| compound | space group | system | functional | remark | result |
|---|---|---|---|---|---|
| the reaction CHCHCHCHCHO* + O* → CHCHCHCHCO* + OH* on Co(0001) | - | - | optB88-vdW//rev-vdW-DF2 | the same calculation in rev-vdW-DF2 missed its lab check | activation barrier from the separately adsorbed reactants 1.17 eV |
| N on O's site in amorphous In2O3 | - | at an O site originally bonded to In at 2.04 Å, In at 2.05 Å, In at 2.10 Å | HSE06 (relaxed in HSE06) | a learned potential made the glass; not checked against measurements, and a related check on crystals missed; one site in one model; may include the glass's own relaxation | effective correlation energy U -0.58 eV |
| aluminum- and phosphorus-doped TiO2 anatase (1 Al and 1 P in place of titanium in 16 formula units) | - | lowest-energy configuration found, zero stress, space group P1, axes of the ideal anatase cell with a ≤ b | r2SCAN+rVV10 | not checked against measurements; includes local shifts around the defects | mean polar displacement of Ti along a 0.007 Å; mean polar displacement of Ti along b 0.006 Å; mean polar displacement of Ti along c 0.006 Å |
| bare W(110) surface | - | C atom (in CO; bonded to O, and to 3 W of the surface) of the adsorbed product of the step Ru(dmbd)(CO)3 → Ru(dmbd)(CO)2* + CO* (dmbd = 2,3-dimethylbutadiene), areal coverage of 0.88 per square nanometer | r2SCAN ΔSCF on r2SCAN+rVV10 geometries | its lab check passed, but had no case like this; the product may have lower forms | core-level C 1s binding energy (from the Fermi level, calibrated to one measured line) 284.75 eV |
| gaseous GeCl2(OH2) | - | - | PBE0-D3(BJ) | - | dipole moment 2.61 D; HOMO energy -7.75 eV; calculated HOMO-LUMO gap 6.20 eV; zero-point energy 71.8 kJ/mol; standard entropy at 298 K 353 J/(mol K); harmonic wavenumber of the strongest infrared band 607 cm-1 |
| Rh8Zn5B4 | Cmmm, orthorhombic | r2SCAN-relaxed structure, c < a < b | PBEsol + Boltzmann transport with a constant relaxation time | the same calculation in r2SCAN missed its lab check on Hall coefficients for a constant mean free path; so anisotropic that a polycrystal's value can lie far from the mean | ordinary weak-field Hall coefficient at 295 K (negative if electron-like) (field along a) 3.88 ×10⁻¹⁰ m³/C; ordinary weak-field Hall coefficient at 295 K (negative if electron-like) (field along b) 0.821 ×10⁻¹⁰ m³/C; ordinary weak-field Hall coefficient at 295 K (negative if electron-like) (field along c) 0.307 ×10⁻¹⁰ m³/C; ordinary weak-field Hall coefficient at 295 K (negative if electron-like) (averaged over directions) 1.67 ×10⁻¹⁰ m³/C |
| reaction CuO(dmap)* → CuO* + dmap* on Cu(111) | - | dmap: 1-dimethylamino-2-propoxide | harmonic transition-state theory on optB88-vdW//rev-vdW-DF2 | the same calculation in rev-vdW-DF2 missed its lab check on barriers | log10 of the forward rate constant in s⁻¹ (200 °C) 4.1; log10 of the forward rate constant in s⁻¹ (300 °C) 5.7; log10 of the forward rate constant in s⁻¹ (400 °C) 6.8; log10 of the backward rate constant in s⁻¹ (300 °C, per site at unit coverages) 10.6 |
| gaseous ReH3 | - | name: rhenium trihydride | ωB97X-D3(BJ) | a ground state's spin is unsure | Hirshfeld charge on the Re atom 0.36 e; least positive Hirshfeld charge on one H atom -0.17 e; most positive Hirshfeld charge on one H atom -0.09 e; Hirshfeld spin population on the Re atom 3.85; lowest Hirshfeld spin population on one H atom 0.04; highest Hirshfeld spin population on one H atom 0.07 |
| reaction AlCpCl* → Al(Cp)* + Cl* on Al/Co-terminated CoAl(110) | - | - | optB88-vdW//rev-vdW-DF2 | this method puts whole depositions too far uphill | reaction energy (each species adsorbed separately) 0.22 eV |
| La,Si-codoped polar orthorhombic (Pca2_1) HfO2 with La on 6.25% and Si on 3.12% of the cation sites and compensating vacancies on 1.56% of the O sites | - | 0 GPa, Hf29La2SiO63 quasirandom supercell, single configuration, single domain, 1-axis on the long axis, 3-axis on the polarization vector as defined from cubic fluorite | GGA-PBEsol | not checked against measurements; a more distorted form of the stress-free polar phase is lower | piezoelectric constant e33 -1.15 C/m²; piezoelectric constant e31 -1.21 C/m²; piezoelectric constant e32 -1.14 C/m²; piezoelectric constant e15 -0.09 C/m²; piezoelectric constant e24 0.73 C/m² |
| EtI adsorbed on Ru(0001), with a quarter layer of O in hcp hollows (2×2) | - | coverage 0.99 per nm², intact | r2SCAN+rVV10 | - | shortest bond from adsorbate I to surface Ru 2.71 Å; largest change in I-C bond length on adsorption 0.032 Å; largest change in C-C bond length on adsorption -0.005 Å; largest change in C-H bond length on adsorption 0.003 Å |
| rutile TiO2 | P42/mnm | Cu on Ti's site, with the pure elements as reservoirs | HSE06 | a hybrid suits this metal reservoir poorly; not checked against measurements | formation energy with Fermi level in mid gap 8.38 eV; most stable charge with Fermi level in mid gap -2 e; formation energy with Fermi level at valence band top (charge -1) 10.84 eV; formation energy with Fermi level at valence band top (charge -2) 11.78 eV; formation energy with Fermi level at valence band top (charge -3) 14.71 eV |
| zircon-type HfSiO4 | - | interstitial H atom, M_tot = 1 μ_B at q = 0, M_tot = 0 μ_B at q = -1 | HISS | one charge is never the lowest (negative U); this method missed its lab check | transition level above valence band (0/-1) 4.11 eV; transition level below conduction band (0/-1) 4.10 eV |
| pristine Ir(111) surface | - | reaction HfCl4 → HfCl3* + Cl* (dissociative adsorption), lateral cell area of 1.02 nm² | rev-vdW-DF2//r2SCAN+rVV10 | r2SCAN+rVV10 missed its lab check on barriers; the saddle may be that of another motion | activation barrier (from the adsorbed state) 0.46 eV; transition-state energy (relative to the separated reactants) -1.28 eV; reverse barrier 0.18 eV; overall barrier (largest rise from any state to a later one) 0.46 eV |
| 4H-SiC | - | complex of a F-on-C substitution and an interstitial O atom, polytype: 4H, site: C (k), charge: 0, electron spin: 1/2, symmetry: ~Cs | PBEsol on HSE06 geometries | probably depends on the cell's size | net spin on all the C atoms 0.24 electrons; net spin on all the F atoms 0.02 electrons; net spin on all the O atoms 0.02 electrons; net spin on all the Si atoms 0.72 electrons |
| gas-phase dissociative ionization e⁻ + VCp2 → VCp⁺ + Cp + 2 e⁻ | - | - | B2GP-PLYP-D3(BJ)//ωB97X-D3(BJ) | not checked against measurements | thermochemical threshold energy at 0 K 10.76 eV |
| low-density non-crystalline InGaZnO4 (mass density 5.53 g/cm³) | - | O atom (bonded to 2 Ga and 1 Zn; 3.30 Å from the defect) at interstitial H (charge -1; as a hydroxyl; nearest metals Ga at 2.6 Å, Ga at 2.7 Å, Zn at 2.8 Å, In at 2.9 Å and In at 3.0 Å) | LAK on r2SCAN geometries | such values missed their lab check; a learned potential made the glass; metals trap two of the electrons, and in HSE06 such forms are almost never as stable as charge +1; includes a lasting rearrangement of the glass | quadrupole coupling C_Q of ¹⁷O 4.92 MHz |
| AuCd-type MoPt | - | relaxed using the r2SCAN functional, b the shortest axis and c the longest | LAK | - | ballistic conductance per area (across the (111) plane) 0.797 ×10¹⁵ S/m² |
| F on O's site in amorphous In-Zn oxide (In:Zn = 5:1) | - | at an O site originally bonded to Zn at 2.07 Å, In at 2.16 Å, In at 2.19 Å, In at 2.33 Å, Fermi level at the conduction band minimum, against ½F2 and ½O2 | HISS | a learned potential made the glass; not checked against measurements; one site in one model; includes a lasting rearrangement of the glass | formation energy (charge -1) 0.86 eV |
| amorphous indium gallium zinc oxide with an atomic ratio of In:Ga:Zn = 3:1:1 | - | O atom (neighbours Zn at 1.91 Å (which has 4 O), In at 2.02 Å (6 O), In at 2.03 Å (6 O)), defect-free, melt-quenched sample 1, broadened by 1 eV, energy scale aligned to the experimental peak of ZnO | r2SCAN with a full core hole | not checked against measurements; a learned potential made the glass | peak cross-section of the O K-edge absorption (1st of 4 peaks) 0.89 Mb; peak cross-section of the O K-edge absorption (2nd of 4 peaks) 0.70 Mb; peak cross-section of the O K-edge absorption (3rd of 4 peaks) 0.59 Mb; peak cross-section of the O K-edge absorption (4th of 4 peaks) 0.46 Mb |
| Ti2InC MAX phase | - | - | r2SCAN + Boltzmann transport | this method missed its lab check | electron mean free path at 295 K, as ρλ over the phonon-limited resistivity (along a) 16.9 nm; electron mean free path at 295 K, as ρλ over the phonon-limited resistivity (along c) 18.4 nm; current-weighted electron mean free path at 295 K (along a) 18.6 nm; current-weighted electron mean free path at 295 K (along c) 18.5 nm |
| hafnium atom replacing tungsten next to a missing sulfur atom in a free-standing 2H-WS2 monolayer | - | - | dielectric-dependent range-separated hybrid r2SCAN | - | most stable charge with Fermi level in mid gap -1 e; highest stable charge 1 e; lowest stable charge -2 e |
| reaction AlH* → Al* + H* on the Al/Ir-terminated IrAl(110) surface | - | - | RPBE//rev-vdW-DF2 | this method puts whole depositions too far uphill | reaction energy (each species adsorbed separately) 0.02 eV |
| c-Ge (Fd-3m) at a substitutional Ga doping level of 3.4×10²⁰ cm⁻³ (atomic fraction 0.781%) | - | neutral dopants in a periodic supercell, undoped r2SCAN lattice parameters, without SOC, CBM taken at L | TASK on r2SCAN geometries | the same calculation in HSE06 missed its lab check; the band edge that is followed isn't the host's outermost in this method | calculated change in the band gap on doping (between the host-like band edges) -0.025 eV |
| ZrN | Fm-3m, cubic | Cu diffusion via vacancies, substitutional on the Zr site, paired with a Zr vacancy, chemical potentials limited by the elemental phases or spontaneous vacancy formation, competing compounds neglected | optB86b-vdW on r2SCAN geometries | the same calculation in r2SCAN missed its lab check; diffusion in real samples may be far faster | activation energy of diffusion with equilibrium vacancies (Zr-rich) 5.71 eV; activation energy of diffusion with equilibrium vacancies (N-rich) 2.89 eV |
| loss of one H atom from adsorbed Si3H8 to the Co/Si-terminated CoSi(100) surface, leaving SiH3SiHSiH3* and H* | - | - | r2SCAN+rVV10//rev-vdW-DF2 | not checked against measurements; an adsorbate has partly split; the slab's lower magnetic state isn't used | reaction energy (each species adsorbed separately) -0.42 eV |
| gas-phase reaction LaMe3 + H2O → LaMe2(OH) + CH4 | - | - | CCSD(T)//PBE0-D3(BJ) | not checked against measurements; the reactants first form a complex; the barrier from the reactants' complex may be much higher | activation enthalpy at 298 K (one step, from separated reactants) -74.6 kJ/mol |
| amorphous Ga-Zn oxide (Ga:Zn = 5:1) | - | O atom (bonded to 3 Ga; 3.15 Å from the defect) at an O vacancy holding two H (charge +2; as one H on metal and a hydroxyl; the missing O was bonded to 3 Ga; nearest metals Ga at 1.8 Å, Ga at 1.9 Å, Ga at 2.2 Å, Ga at 3.4 Å and Ga at 3.7 Å) | r²SCAN | such values missed their lab check; a learned potential made the glass | quadrupole coupling C_Q of ¹⁷O 5.80 MHz; field-gradient asymmetry η 0.67 |
| InAl7N8 | Cm, monoclinic | Ga-on-Al substitution, ordered alloy, substitution at a 2a site surrounded by 4 nitrogen atoms on average 1.91 Å away, with gallium and aluminum chemical potentials of -1.1 and -3.06 eV referenced to the pure elements | r2SCAN with HSE06 band edges | not checked against measurements | formation energy with Fermi level at valence band top (charge 0) -0.05 eV; formation energy with Fermi level in mid gap -0.05 eV |
| reaction MoOCl4(g) + 5/2 Si2H6(g) → MoSi2(s) + 2 SiCl2(g) + SiO(g) + 15/2 H2(g) | - | - | RPBE//rev-vdW-DF2 | this method missed its lab check, putting depositions too far uphill | electronic reaction energy 0.18 eV; reaction free energy with each gas at 1 bar (200 °C) -4.11 eV; reaction free energy with each gas at 1 bar (300 °C) -4.92 eV; reaction free energy with each gas at 1 bar (400 °C) -5.73 eV |
| gaseous MoI3 | - | - | ωB97M-V//PBE0-D3(BJ) | - | energy of the broken-symmetry doublet relative to the quartet 65.9 kJ/mol |
| α-cristobalite SiO2(101) with 4.9 single silanols per nm² | - | surface O atom (bonded to H and Si, and to Ta of the adsorbate; level with the adsorbate-free surface's top heavy atom) beside the adsorbed product of the step O-TaCl4* + BEt3 → O-TaEtCl3* + BEt2Cl (earlier: TaCl5 binds at O-H and loses Cl as HCl), coverage 0.61 per nm² | r2SCAN on r2SCAN+rVV10 geometries | the product may have lower forms | Bader charge of O (ground state) -1.49 e; Bader charge of O (with the core hole, counting its charge) -0.89 e |